We ran HSE on Ni(VO)2(PO4)2·4H2O (I4/m) and found that its size of the largest magnetic moment inside any nickel atomic sphere is 1.73 μ_B and its size of the largest magnetic moment inside any vanadium atomic sphere is 0.72 μ_B. When YLa2P3 (I4/mmm) is calculated with r2SCAN+rVV10, the (ρλ)_max (worst transport axis) is 441 ×10⁻¹⁶ Ω m².